1. elementary step Si3H8* → SiH3SiHSiH3* + H* on the Si termination of Mo3Si(110) at 5.9 nm⁻² I precoverage, surface cell area 1.35 nm²: harmonic transition-state theory on optB88-vdW//rev-vdW-DF2 (remark: the same calculation in rev-vdW-DF2 missed its lab check on clean surfaces' barriers; it may split as it lands; the layer rearranges into a higher form than its reference, and a lower one may exist) log10 k_fwd (s⁻¹) at 200 °C -3.1, log10 k_fwd (s⁻¹) at 300 °C -0.8, log10 k_fwd (s⁻¹) at 400 °C 0.8
2. cleavage of AlBrI2* into AlBrI* + I* on a D0₂₃ ZrAl3(110) slab terminated by Al: harmonic transition-state theory on r2SCAN+rVV10//rev-vdW-DF2 (remark: the same calculation in rev-vdW-DF2 missed its lab check on barriers; the saddle is mainly another motion than the bond's breaking) log10 k_fwd (s⁻¹) at 200 °C 11.9, log10 k_fwd (s⁻¹) at 300 °C 12.0, log10 k_fwd (s⁻¹) at 400 °C 12.0, log10 of the backward rate constant in site⁻¹ s⁻¹ at 300 °C and unit coverages 10.3, common logarithm of the reaction probability per molecule striking the surface from the gas at 300 °C 0.0
3. the reaction AlH2I* → AlH2* + I* on Al/Cu-terminated η2-CuAl(001) (axes b < c < a): harmonic transition-state theory on optB88-vdW//rev-vdW-DF2 (remark: the same calculation in rev-vdW-DF2 missed its lab check on barriers) log10 k_fwd (s⁻¹) at 200 °C 11.2, log10 k_fwd (s⁻¹) at 300 °C 11.3, log10 k_fwd (s⁻¹) at 400 °C 11.5, log10 of the backward rate constant in site⁻¹ s⁻¹ at 300 °C and unit coverages 9.8, common logarithm of the reaction probability per molecule striking the surface from the gas at 300 °C 0.0
4. the reaction Ru(EtCp)2* + H* → Ru(EtCp)* + EtCpH* on Ru(10-15) precovered with 11.8 H per nm², 1.69 nm² cell, EtCpH: 1-ethylcyclopentadiene: harmonic transition-state theory on r2SCAN+rVV10//rev-vdW-DF2 (remark: the same calculation in rev-vdW-DF2 missed its lab check on clean surfaces' barriers; an adsorbate's ring lies on the surface, and has nearly left its metal; an adsorbed state may be short-lived; the barrier may be too low, as DFT didn't follow the whole path; DFT didn't follow the whole path; may be too fast, as any rise to the separated fragments isn't counted) log10 of the site-normalized forward rate constant in s⁻¹ at unit coverages, 200 °C 1.2, log10 of the site-normalized forward rate constant in s⁻¹ at unit coverages, 300 °C 3.4, log10 of the site-normalized forward rate constant in s⁻¹ at unit coverages, 400 °C 4.9
5. the reaction RhCp(CO)2* → RhCp(CO)* + CO* on Rh(211): harmonic transition-state theory on RPBE//rev-vdW-DF2 (remark: a bond is so stretched that an adsorbate may be little more than its pieces; the path may not begin at the reactant's pose; it probably has a faster way to split) log10 k_fwd (s⁻¹) at 200 °C 11.6, log10 k_fwd (s⁻¹) at 300 °C 11.9, log10 k_fwd (s⁻¹) at 400 °C 12.1
6. CH3CH2I* → CH3CHI* + H* on Ir(111) precovered with 7.8 Cl/nm², surface cell area 1.03 nm²: harmonic transition-state theory on r2SCAN+rVV10//rev-vdW-DF2 (remark: the same calculation in rev-vdW-DF2 missed its lab check on clean surfaces' barriers; the barrier may be too high, as the path starts above the reactants' lowest state; the layer rearranges into a higher form than its reference, and a lower one may exist; the search may have missed a lower arrangement of the layer) log10 k_fwd (s⁻¹) at 200 °C -3.2, log10 k_fwd (s⁻¹) at 300 °C -0.5, log10 k_fwd (s⁻¹) at 400 °C 1.4, log10 of the backward rate constant in site⁻¹ s⁻¹ at 300 °C and unit coverages 6.5, common logarithm of the reaction probability per surface collision from the gas phase at 300 °C, layer blocking not included -12.6
7. MoSi2(110) surface step SiBrN(CH3)2(a) → SiN(CH3)2(a) + Br(a) (tetragonal phase, Mo/Si-terminated): harmonic transition-state theory on optB88-vdW//rev-vdW-DF2 (remark: the same calculation in rev-vdW-DF2 missed its lab check on barriers; the saddle has no imaginary mode on a rigid slab) log10 k_fwd (s⁻¹) at 200 °C 10.7, log10 k_fwd (s⁻¹) at 300 °C 11.3, log10 k_fwd (s⁻¹) at 400 °C 11.7, log10 of the backward rate constant in site⁻¹ s⁻¹ at 300 °C and unit coverages 9.3
8. the reaction Hf(NH3)Br* → HfBr* + NH3* on Hf/N-terminated HfN(100): harmonic transition-state theory on optB88-vdW//rev-vdW-DF2 (remark: the same calculation in rev-vdW-DF2 missed its lab check on barriers) log10 k_fwd (s⁻¹) at 200 °C 4.6, log10 k_fwd (s⁻¹) at 300 °C 5.9, log10 k_fwd (s⁻¹) at 400 °C 6.9, log10 of the backward rate constant in site⁻¹ s⁻¹ at 300 °C and unit coverages 6.8